MS-B86bl gives RbNaBa₂P₂ [P4̄m2, tetragonal] an average electron effective mass of 0.30 m0.
AM05 predicts that Sc₂GeO₅ [C2/c, monoclinic] (-2% [010] uniaxial strain) has an average electron effective mass of 1.16 m0.
r2SCAN+D3(BJ) gives HfSn₄Se₁₀ [P3̄m1, trigonal] (ε_biax = +0.75% in the (0001) plane) an average electron effective mass of 0.48 m0.
DFT (r2SCAN) predicts that Sn₂Cd₃Se₃Te₂ [R3m, rhombohedral] has an average electron effective mass of 0.65 m0.